one W atom on free-standing monolayer 1T-HfS2 with one S vacancy in the upper face, where it lands from above / r2SCAN+rVV10 (remark: this method missed its lab check) / signed height from the midplane of the layer, positive above 2.02 angstrom
monoclinic hafnium dioxide (space group P2₁/c), complex of a N interstitial and Sn substituting for Hf, charge +3, atom: O with 1 N at 1.43 Å and 3 Hf at 2.31 to 2.36 Å, 1.4 Å from the defect / r2SCAN ΔSCF (remark: such values missed their lab check) / ΔEB(O 1s) relative to the same site in the perfect lattice 2.81 eV / O 1s BE shift referenced to the mean over O sites in the pristine host 3.06 eV / O 1s BE shift due to initial-state effects, relative to the same lattice site in the pristine bulk 2.66 eV / final-state term of the O 1s CLS (referenced to the equivalent site in the defect-free bulk) 0.15 eV
adlayer of oxygen atoms on the Ni/Si-terminated NiSi(010) slab (bulk lattice parameters b < a < c), supercell area of 1.16 nm² / rev-vdW-DF2 (remark: not checked against measurements) / ΔEf per adsorbate at 0.9 nm^-2 vs. O₂(g), mean -3.66 eV / ΔEf per adsorbate at 3.5 nm^-2 vs. O₂(g), mean -3.65 eV
a-InGaZnO (In:Ga:Zn = 1:1:2), In atom (bonded to 5 O at 2.05 to 2.32 Å), non-defective cell, melt-quench realization 6 / HSE06 on r2SCAN geometries (remark: such values missed their lab check, which had only other elements; a learned potential made the glass) / ¹¹⁵In quadrupolar coupling constant C_Q 331 MHz
hexafluoroacetylacetone (enol) adsorbed on amorphous InGaZnO4 with 6.9 OH per nm², coverage 0.86 per nm², reacted: split into C5HO2F6 (on Ga) and H (on O), 1 O-H bond opened / r2SCAN+rVV10 (remark: not checked against measurements; one small patch, and a learned potential made the glass; the surface is metastable, as it has a lower form; other products may be lower) / reactive adsorption energy E_ads vs. gas-phase adsorbate (more negative = stronger binding) -1.92 eV
clean TiN(100), reaction Mo(cht)(CO)3 → MoC10H8O3* (in which its C bonds to the surface's N; Mo(cht)(CO)3 = tricarbonyl(cycloheptatriene)molybdenum), surface cell area 1.16 nm² / rev-vdW-DF2//r2SCAN+rVV10 (remark: r2SCAN+rVV10 missed its lab check on barriers) / apparent activation energy relative to the separated reactants -0.56 eV
CH₂CCCHCHCHCC* dissociation into CH₂CCCHCHCH* and C2* on the Al/Ir-terminated IrAl(110) surface / harmonic transition-state theory on optB88-vdW//rev-vdW-DF2 (remark: the same calculation in rev-vdW-DF2 missed its lab check on barriers) / 200 °C forward rate constant, log10(k/s⁻¹) -0.3 / 300 °C forward rate constant, log10(k/s⁻¹) 2.0 / 400 °C forward rate constant, log10(k/s⁻¹) 3.6 / log10 kb (s⁻¹ per site, unit coverages) at 300 °C 3.2
interstitial Cl atom in the subsurface layers of the Al/Ni-terminated NiAl(110) slab, Cl in its lowest-energy position at 2.15–4.3 Å depth, 1.4 atoms nm⁻² / rev-vdW-DF2 / maximum host-atom displacement Δr_max 0.82 angstrom / lattice distortion energy of the host 3.70 eV
Mn at the Cu(111)/TaN(0001) coincidence interface with N-terminated WC-type TaN, one solute atom per 0.66 nm², with TaN strained -0.6% and -0.6% to fit a 4:3 surface-cell match at 30° rotation / DFT-r2SCAN (remark: not checked against measurements; an idealized interface, with no sites tried inside the TaN) / E_seg at the most favorable segregation site, relative to a substitutional site in bulk Cu (negative if bound) -0.92 eV
aqueous reaction H2O + Al(OH)2(OAl(OH)2(H2O))(H2O) → Al(OH)3(H2O) + Al(OH)3(H2O), purely implicit solvation in pure water, undissociated molecules at 1 M / r2SCAN-D4/SMD//B3LYP-D4 (remark: checked against only a few measurements) / Gibbs free energy of reaction at 25 °C 42.8 kJ mol⁻¹
sinoite (disilicon dinitride oxide), complex of a Si vacancy and F substituting for O, charge -1, spin 1, about C1 symmetry, nucleus: Si with 1 O at 1.62 Å and 3 N at 1.69 to 1.74 Å, 3.41 Å from the atom with the most spin / PBEsol on HSE06 geometries (remark: the isotropic part lacks core polarization) / Si-29 contact hyperfine constant 13.9 MHz / ²⁹Si anisotropic hyperfine parameter b (with A∥ = a + 2b) -0.78 MHz
the gas-phase reaction Mo(CO)5 + Si(OH)2(OSiH3)2 → MoH(OSi(OH)(OSiH3)2)(CO)5, second reactant: a molecular model of a geminal silanol; surface modeled: silica / transition-state theory with Eckart tunneling on ωB97M-V//ωB97X-D3(BJ) (remark: not checked against measurements) / log10 of the per-collision reaction probability at 100 °C in the high-pressure limit -15.0 / log10 of the per-collision reaction probability at 200 °C in the high-pressure limit -13.3 / log10 of the per-collision reaction probability at 300 °C in the high-pressure limit -12.2 / log10 of the per-collision reaction probability at 400 °C in the high-pressure limit -11.4